Q: What does r2SCAN+rVV10 give for YSF in P63/mmc?
A: The net magnetization is 0.0 Bohr magnetons per atom.

Task: estimate the r2SCAN meta-GGA result for δ-MoN in P63mc.
Answer: net magnetization 0.0 Bohr magnetons per atom

Task: estimate the r2SCAN meta-GGA result for FeAl2O4 in Fd-3m.
Answer: net magnetization 0.0 Bohr magnetons per atom

Q: What does r2SCAN meta-GGA give for NaTe2IO8 in C2/c?
A: The net magnetization is 0.0 Bohr magnetons per atom.

Task: estimate the r2SCAN meta-GGA result for CuAl₂S₄ in Fd3̄m (remark: the magnetic order is undecided).
Answer: net magnetization 0.0 Bohr magnetons per atom

Q: What does r2SCAN meta-GGA give for Mo3P in I-42m?
A: The net magnetization is 0.0 Bohr magnetons per atom.

Task: estimate the r2SCAN meta-GGA result for ScRhH₃ in Cmcm.
Answer: net magnetization 0.0 Bohr magnetons per atom

Task: estimate the r2SCAN+U result for Li₄Fe₃Ti₃Sn₂O₁₆ in Cm.
Answer: net magnetization 0.0 Bohr magnetons per atom

Task: estimate the r2SCAN+rVV10 result for CsHf₂Te₆ in Immm.
Answer: net magnetization 0.0 Bohr magnetons per atom

Task: estimate the r2SCAN meta-GGA result for Ca₆Mg₂N in Fm3̄m (remark: the magnetic order is undecided).
Answer: net magnetization 0.1 Bohr magnetons per atom

Task: estimate the r2SCAN meta-GGA result for NaNi₂O₃ in P3̄m1 (remark: the magnetic order is undecided).
Answer: net magnetization 0.5 Bohr magnetons per atom

Task: estimate the r2SCAN+U result for La₂Ni₂O₅ in C2/c.
Answer: net magnetization 0.0 Bohr magnetons per atom

Q: What does HSE06 hybrid DFT give for Ag4Mo5O17 in P-1?
A: The net magnetization is 0.0 Bohr magnetons per atom.

Q: What does r2SCAN meta-GGA give for Sc₂W₂C₃ in C2/m?
A: The net magnetization is 0.0 Bohr magnetons per atom.

Task: estimate the r2SCAN meta-GGA result for Fe7GaAl4 in Cm (remark: the magnetic order is undecided).
Answer: net magnetization 0.0 Bohr magnetons per atom

Task: estimate the r2SCAN meta-GGA result for HgCrTeO₆ in P312.
Answer: net magnetization 0.2 Bohr magnetons per atom

Q: What does DFT (PBEsol) give for Bi₆IrO₁₂ in R3̄?
A: The net magnetization is 0.0 Bohr magnetons per atom.

Q: What does HSEsol give for Cu₂HgSnTe₃S in Cm?
A: The net magnetization is 0.0 Bohr magnetons per atom.

Task: estimate the r2SCAN meta-GGA result for TiTaAl6 in P4/mmm.
Answer: net magnetization 0.0 Bohr magnetons per atom

Q: What does r2SCAN meta-GGA give for WMo₅ in Cmmm?
A: The net magnetization is 0.0 Bohr magnetons per atom.

Q: What does r2SCAN meta-GGA give for W₃Mn₂ in P4/mmm?
A: The net magnetization is 0.6 Bohr magnetons per atom.

Task: estimate the r2SCAN meta-GGA result for Ba₃Ga₂Al₃ in P6₃/mmc.
Answer: net magnetization 0.0 Bohr magnetons per atom

Q: What does r2SCAN meta-GGA give for LaCdSbO in P4/nmm?
A: The net magnetization is 0.0 Bohr magnetons per atom.

Q: What does r2SCAN meta-GGA give for NbPd₇ in C2/m?
A: The net magnetization is 0.0 Bohr magnetons per atom.

Q: What does HSE06 hybrid DFT give for La(CN2)F in Cmcm?
A: The net magnetization is 0.0 Bohr magnetons per atom.

Task: estimate the HSE06 hybrid DFT result for Ca2BiO2(AsO4) in Cmc21.
Answer: net magnetization 0.0 Bohr magnetons per atom

Q: What does r2SCAN+rVV10 give for BaPdIn₃ in Cmcm?
A: The net magnetization is 0.0 Bohr magnetons per atom.

Q: What does rev-vdW-DF2 give for Ga₅As₃Te₃ in Pmm2?
A: The net magnetization is 0.0 Bohr magnetons per atom.

Q: What does r2SCAN meta-GGA give for ScTiRu₂ in Fm3̄m?
A: The net magnetization is 0.0 Bohr magnetons per atom.

Q: What does DFT (PBEsol) give for thulium barium copper oxide (Ba₂TmCu₃O₇) in Pmmm (remark: 4f moments left out)?
A: The net magnetization is 0.0 Bohr magnetons per atom.

Task: estimate the r2SCAN meta-GGA result for V₂Cu in Immm.
Answer: net magnetization 0.0 Bohr magnetons per atom

Task: estimate the r2SCAN meta-GGA result for ScTiNi2Sn2 in P-4m2.
Answer: net magnetization 0.0 Bohr magnetons per atom